With DFT (PBEsol), we obtain for substitutional bismuth (BiC) in carbon (Fd-3m) (charge state q = 0, spin S = 1/2) (remark: from a small supercell, whose images affect the defect strongly) a smallest eigenvalue of the on-site force-constant matrix of Bi of 51.0 eV/Å², an intermediate principal value of the onsite force-constant tensor Φ_ii of the bismuth atom of 52.4 eV/Å² and a largest eigenvalue of the on-site force-constant matrix of Bi of 52.6 eV/Å².